When Si on the S site in ordered GeSe0.75S0.25 in P-1 (an ordered alloy) is calculated with DD-RSH-CAM (remark: this charge state isn't settled), the shortest Si–Se bond length, q = +2 is 2.41 angstrom, the Si off-site displacement, q = +2 is 0.91 angstrom, the shortest Si–Se bond length, q = +1 is 2.44 angstrom, the Si off-site displacement, q = +1 is 0.75 angstrom, the shortest Si–Ge bond length, q = 0 is 2.46 angstrom and the Si off-site displacement, q = 0 is 0.60 angstrom.